Computed values

## MgO (space group Fm-3m), Al on Mg's site next to a vacancy of Mg, charge 0, spin 1/2, about Cs symmetry, nucleus: O with 6 Mg at 2.08 to 2.16 Å, 2.92 Å from the atom with the most spin, mean of 2 alike
r2SCAN on HSE06 geometries results
remark: HSE06, which gave the structure, may spread the hole too far; its structure isn't quite that of the measured centre; in a test radical the isotropic part was over 25% off the all-electron value
isotropic ¹⁷O hyperfine constant A_iso: -3.95 MHz
anisotropic ¹⁷O hyperfine coupling constant b (A∥ = a + 2b): -6.03 MHz

## monoclinic hafnium oxide (space group P2_1/c, monoclinic), Cu interstitial defect complexed with Si substituting for Hf (Cu_i–Si_Hf), charge 0, spin 1/2, about C1 symmetry, nucleus: O with 3 Hf at 2.04 to 2.21 Å and 1 Cu at 2.22 Å, 2.22 Å from the atom with the most spin
DFT-HSE06 results
isotropic ¹⁷O hyperfine constant A_iso: -28.8 MHz
anisotropic ¹⁷O hyperfine coupling constant b (A∥ = a + 2b): -4.22 MHz
¹⁷O NQCC: -0.50 MHz
η: 0.64
Voronoi spin population of the atom: 0.030 electrons
s-projected spin magnetization within the atom's PAW sphere: 0.003 electrons

## α-alumina (space group R-3c, rhombohedral), Al vacancy defect complexed with Hf substituting for Al (Vac_Al–Hf_Al), charge +2, spin 2, about C1 symmetry, nucleus: O with 3 Al at 1.84 to 2.01 Å, 3.07 Å from the atom with the most spin
r2SCAN on HSE06 geometries results
remark: the ground state is unsure; in a test radical the isotropic part was over 25% off the all-electron value
isotropic ¹⁷O hyperfine constant A_iso: -21.1 MHz
anisotropic ¹⁷O hyperfine coupling constant b (A∥ = a + 2b): -26.0 MHz

## monoclinic ZrO2 (space group P21/c), C on O's site next to Sr on Zr's site, charge +1, spin 1/2, on the O site with 3 Zr at a mean 2.09 Å, about C1 symmetry, nucleus: O with 4 Zr at 2.13 to 2.28 Å, 3.09 Å from the atom with the most spin
PBEsol on HSE06 geometries results
remark: this charge is never the stable one
isotropic ¹⁷O hyperfine constant A_iso: -4.02 MHz
anisotropic ¹⁷O hyperfine coupling constant b (A∥ = a + 2b): -4.67 MHz
¹⁷O NQCC: 0.39 MHz
Voronoi spin population of the atom: 0.036 electrons

## ordered Hf0.5Zr0.5O2 (space group Pc, monoclinic), Y substituting for Hf (Y_Hf), polar orthorhombic phase, Hf and Zr in alternate (001) planes, charge +1, spin 1, about C1 symmetry, nucleus: O with 2 Zr at 2.06 to 2.36 Å, 1 Hf at 2.17 Å and 1 O at 2.29 Å, 2.8 Å from the atom with the most spin
PBEsol on HSE06 geometries results
remark: a lower, rearranged state exists; the defect's images may have set the spin's place
isotropic ¹⁷O hyperfine constant A_iso: -13.8 MHz
anisotropic ¹⁷O hyperfine coupling constant b (A∥ = a + 2b): -28.4 MHz
¹⁷O NQCC: -5.69 MHz
Voronoi spin population of the atom: 0.375 electrons

## α-quartz silica (space group P3_221, trigonal), Zr substituting for Si complexed with Zr substituting for Si (Zr_Si–Zr_Si), charge -1, spin 1/2, about C1 symmetry, nucleus: O with 1 Si at 1.59 Å and 1 Zr at 1.97 Å, 4.64 Å from the atom with the most spin
r2SCAN on HSE06 geometries results
remark: a lower, rearranged state exists; in a test radical the isotropic part was over 25% off the all-electron value
isotropic ¹⁷O hyperfine constant A_iso: -16.7 MHz
anisotropic ¹⁷O hyperfine coupling constant b (A∥ = a + 2b): -3.47 MHz

## beta-gallium oxide (space group C2/m, monoclinic), Au substituting for Ga (Au_Ga), charge -1, spin 1/2, on the Ga site with 6 O at a mean 2.00 Å, about C1 symmetry, nucleus: O with 3 Ga at 1.85 to 2.05 Å and 1 Au at 2.25 Å, 2.25 Å from the atom with the most spin
DD-PBE0 on HSE06 geometries results
isotropic ¹⁷O hyperfine constant A_iso: -62.6 MHz
anisotropic ¹⁷O hyperfine coupling constant b (A∥ = a + 2b): -15.3 MHz
¹⁷O NQCC: -2.57 MHz
Voronoi spin population of the atom: 0.090 electrons

## rutile germanium dioxide, vanadium substituting for Ge, charge -1, spin 1, about D2h symmetry, nucleus: O with 2 Ge at 1.84 to 1.85 Å and 1 V at 1.97 Å, 1.97 Å from the atom with the most spin, mean of 4 alike
PBEsol on HSE06 geometries results
isotropic ¹⁷O hyperfine constant A_iso: 3.89 MHz
anisotropic ¹⁷O hyperfine coupling constant b (A∥ = a + 2b): -1.08 MHz
Voronoi spin population of the atom: 0.030 electrons

## rutile titanium dioxide, Ga substituting for Ti complexed with Al substituting for Ti (Ga_Ti–Al_Ti), charge -1, spin 1/2, about C1 symmetry, nucleus: O with 2 Ti at 1.89 to 1.99 Å and 1 Al at 1.94 Å, 2.69 Å from the atom with the most spin, mean of 2 alike
DFT-HSE06 results
remark: this charge is never the stable one
isotropic ¹⁷O hyperfine constant A_iso: -6.36 MHz
anisotropic ¹⁷O hyperfine coupling constant b (A∥ = a + 2b): -4.69 MHz
Voronoi spin population of the atom: 0.025 electrons
s-projected spin magnetization within the atom's PAW sphere: 0.001 electrons
spin-up minus spin-down p occupation in the atom's PAW sphere: 0.023 electrons

## wurtzite zinc oxide, Mg substituting for Zn complexed with Li substituting for Zn (Mg_Zn–Li_Zn), charge 0, spin 1/2, about Cs symmetry, nucleus: O with 1 Li at 1.89 Å, 1 Mg at 1.93 Å and 2 Zn at 1.94 Å, 3.36 Å from the atom with the most spin
DFT-HSE06 results
isotropic ¹⁷O hyperfine constant A_iso: -2.07 MHz
anisotropic ¹⁷O hyperfine coupling constant b (A∥ = a + 2b): -3.30 MHz
¹⁷O NQCC: 2.92 MHz
η: 0.57
Voronoi spin population of the atom: 0.018 electrons
spin-up minus spin-down p occupation in the atom's PAW sphere: 0.016 electrons

## bixbyite yttrium oxide, Si substituting for Y (Si_Y), charge 0, spin 1/2, on the Y site with 6 O at a mean 2.28 Å, about C1 symmetry, nucleus: O with 4 Y at 2.21 to 2.30 Å, 4.17 Å from the atom with the most spin
DFT-HSE06 results
remark: this charge is never the stable one
isotropic ¹⁷O hyperfine constant A_iso: -13.8 MHz
anisotropic ¹⁷O hyperfine coupling constant b (A∥ = a + 2b): -2.48 MHz
Voronoi spin population of the atom: 0.058 electrons
s-projected spin magnetization within the atom's PAW sphere: 0.002 electrons
spin-up minus spin-down p occupation in the atom's PAW sphere: 0.009 electrons